Calculated properties

boron antimonide, two-dimensional crystal by LAK -> lowest optical phonon at the zone centre (negative if imaginary) 77.49 cm⁻¹
W<sub>2</sub>CrO<sub>9</sub> (tungsten chromium oxide) in No. 65 by MACE-MPA-0 (machine-learned potential) -> lowest optical phonon at the zone centre (negative if imaginary) -464.4 cm⁻¹
hcp osmium, (0001) plane strained biaxially by +2.25% by DFT (PBEsol) -> lowest optical phonon at the zone centre (negative if imaginary) 167.0 cm⁻¹
Ta-Ni-Al compound TaNiAl<sub>2</sub> in No. 119 by MACE-MPA-0 (machine-learned potential) -> lowest optical phonon at the zone centre (negative if imaginary) 111.1 cm⁻¹
S<sub>3</sub>Sb<sub>4</sub>SeTe<sub>2</sub>, two-dimensional crystal, uniaxial strain of +4% parallel to the shortest primitive vector by DFT (PBEsol) -> lowest optical phonon at the zone centre (negative if imaginary) -35.09 cm⁻¹
Ge<sub>6</sub>Si<sub>5</sub>Sn in No. 156 by PET-OMat-S (machine-learned potential) -> lowest optical phonon at the zone centre (negative if imaginary) 38.63 cm⁻¹
tiemannite (mercuric selenide), (111) plane strained biaxially by +2.4% by DFT (PBE) -> lowest optical phonon at the zone centre (negative if imaginary) 98.08 cm⁻¹
AlAs<sub>2</sub>In<sub>2</sub>Sb in No. 156 by PET-MAD-S 1.6 (machine-learned potential) -> lowest optical phonon at the zone centre (negative if imaginary) 36.09 cm⁻¹
GaAlN<sub>2</sub> (gallium aluminum nitride) in No. 187 by PET-OMat-S (machine-learned potential) -> lowest optical phonon at the zone centre (negative if imaginary) -311.4 cm⁻¹
fct CoPt by DFT (PBEsol) -> lowest optical phonon at the zone centre (negative if imaginary) 162.3 cm⁻¹
Li2AgSb in Fm-3m by DFT-LDA (remark: doubtful: differences from other cells or methods may come from unequal k-meshes, smearings or other settings) -> lowest optical phonon at the zone centre (negative if imaginary) 70.86 cm⁻¹
4H-germanium, (0001) plane strained biaxially by +1.5% by DFT (PBE) -> lowest optical phonon at the zone centre (negative if imaginary) 45.98 cm⁻¹
niobium iron antimonide half-Heusler by MACE-MPA-0 (machine-learned potential) -> lowest optical phonon at the zone centre (negative if imaginary) 180.8 cm⁻¹
ScVAs2 in R-3m by PET-OMat-S (machine-learned potential) -> lowest optical phonon at the zone centre (negative if imaginary) 162.6 cm⁻¹
Br<sub>3</sub>ClLi<sub>4</sub> in No. 221 by DFT (PBEsol) -> lowest optical phonon at the zone centre (negative if imaginary) 28.95 cm⁻¹
Nb<sub>5</sub>P<sub>6</sub> (niobium phosphide) in No. 193 by SevenNet-l3i5 (machine-learned potential) -> lowest optical phonon at the zone centre (negative if imaginary) -44.23 cm⁻¹
FeSi-type RuSi in P213, -1.5% uniaxial strain along [111] by PET-OMat-S (machine-learned potential) -> lowest optical phonon at the zone centre (negative if imaginary) 128.3 cm⁻¹
Ca2Zr2Ni3O8 in I4/mmm by MACE-MPA-0 (machine-learned potential) -> lowest optical phonon at the zone centre (negative if imaginary) -159.0 cm⁻¹
HgCdSb in F-43m by DFT-LDA -> lowest optical phonon at the zone centre (negative if imaginary) 80.67 cm⁻¹
Heusler Ag<sub>2</sub>InLi in No. 225 by WC -> lowest optical phonon at the zone centre (negative if imaginary) 92.44 cm⁻¹
TiTaCo3Al3 in P-4m2 by EAM (force field) -> lowest optical phonon at the zone centre (negative if imaginary) 109.8 cm⁻¹
Nb-Zn compound NbZn<sub>2</sub> in No. 227 by SevenNet-l3i5 (machine-learned potential) -> lowest optical phonon at the zone centre (negative if imaginary) 98.26 cm⁻¹
Fe-Sn compound Fe<sub>3</sub>Sn in No. 225 by DFT (PBE) -> lowest optical phonon at the zone centre (negative if imaginary) 168.5 cm⁻¹
Cd5S3Se2 in R3m, +2% biaxial strain in the (0001) plane by Stillinger-Weber (force field) -> lowest optical phonon at the zone centre (negative if imaginary) 45.82 cm⁻¹